Computed values

1. V₂MoS₆ [P1̄]: HSE06 (remark: doubtful: it includes the strain energy of another functional's geometry) enthalpy of formation -0.89 eV atom⁻¹
2. Mg2GeSn3O6 [Cm]: r2SCAN+D3(BJ) (remark: doubtful: it includes the strain energy of another functional's geometry) enthalpy of formation -1.77 eV atom⁻¹
3. PbCuAsS4 [I-4], I-4 order with 33% unlike pairs: PBEsol enthalpy of formation -0.11 eV atom⁻¹
4. Hf₄InC₂Bi [P6̄m2]: rMS-RPBEl enthalpy of formation -0.71 eV atom⁻¹
5. In₅AlP₃Sb₃ [P3m1]: r2SCAN enthalpy of formation -0.27 eV atom⁻¹
6. BaCo₂Si₂ [I4/mmm]: RPA@r2SCAN (remark: doubtful: it includes the strain energy of another functional's geometry) enthalpy of formation -0.37 eV atom⁻¹
7. AlIrLi₂ [I4/mmm]: RPA@r2SCAN enthalpy of formation -0.30 eV atom⁻¹
8. TaTi₃Si₂ [Fmm2]: HSE06 (remark: doubtful: it includes the strain energy of another functional's geometry) enthalpy of formation -0.75 eV atom⁻¹
9. ZrCr₆Ge₆ [P6/mmm]: MS-PBEl (remark: doubtful: it includes the strain energy of another functional's geometry) enthalpy of formation -0.18 eV atom⁻¹
10. NaRhF₆ [R3̄]: WC (remark: doubtful: it includes the strain energy of another functional's geometry) enthalpy of formation -1.86 eV atom⁻¹
11. LiCu₂TaSeS₃ [C2]: HSE06 enthalpy of formation -0.91 eV atom⁻¹
12. HfCrNb₂C₄ [C2/m], ferromagnetic: PBEsol enthalpy of formation -0.49 eV atom⁻¹
13. Bi₆Se₄S₂Te₃ [C2/m]: rev-vdW-DF2 enthalpy of formation -0.31 eV atom⁻¹
14. NaIn2Br3 [C2/m], C2 order with 50% unlike pairs: PBEsol (remark: doubtful: it relaxed to a cell whose proportions differ from the given one's by over 8%) enthalpy of formation -1.00 eV atom⁻¹
15. Cd2STe [R3m], R3m order with 12% unlike pairs: r2SCAN enthalpy of formation -0.63 eV atom⁻¹
16. HfZrTiS₆ [Cm]: mBEEF (remark: doubtful: it includes the strain energy of another functional's geometry) enthalpy of formation -1.60 eV atom⁻¹